formula; system; method; remark; result
a free-standing (-111) film of 6 cation layers cut from monoclinic (P21/c) Hf0.5Zr0.5O2; Hf and Zr in alternate planes, bare, doped with 1 Be for Hf and 1 O vacancy per 44 Å² cell, dopants in the outermost cation layer; r2SCAN on r2SCAN+rVV10 geometries; not checked against measurements; "doping energy per Be atom, wurtzite BeO source and m-HfO₂ sink 1.038 eV per Be; change in the vacuum level difference across the slab relative to the undoped slab (surface closer to the dopants minus surface farther away) 0.27 eV"
a free-standing (101) film of 6 cation layers cut from anatase (I41/amd) TiO2; 2×1 cell, bare, doped with 1 Be for Ti and 1 O vacancy per 39 Å² cell, dopants in the outermost cation layer; LDA on r2SCAN+rVV10 geometries; not checked against measurements; "solution energy (taking up wurtzite BeO and giving off rutile TiO2) 1.407 eV per Be; change in the vacuum level difference across the slab relative to the undoped slab (surface closer to the dopants minus surface farther away) 0.12 eV"